HCl phase III
functional: r2SCAN+rVV10
average QTAIM charge of H: 0.37 e
average QTAIM charge of Cl: -0.37 e

Na3La2NpTe6 [C2/m]
functional: r2SCAN+rVV10
average QTAIM charge of Na: 0.86 e
average QTAIM charge of La: 1.75 e
average QTAIM charge of Np: 1.68 e
average QTAIM charge of Te: -1.29 e